Simulation summary

## Co2GaAl in Fm-3m, (110) surface, 8.0 Å film
DFT-HSE06 results
calculated band gap: 0.0 eV

## marcasite-type NiSe$_2$ (001) surface, film thickness 7.3 Å
DFT-r2SCAN results
calculated band gap: 0.0 eV